{"compound": "CaMg2Ag4", "space_group": "I4/mmm", "method": "PET-OMAD-S (machine-learned potential)", "bulk modulus [GPa]": 60}
{"compound": "Li4CuNBrCl", "space_group": "Imm2", "system": "+1% biaxial strain in the (010) plane", "method": "DFT (r2SCAN)", "V/N [Å³ per atom]": 16.6}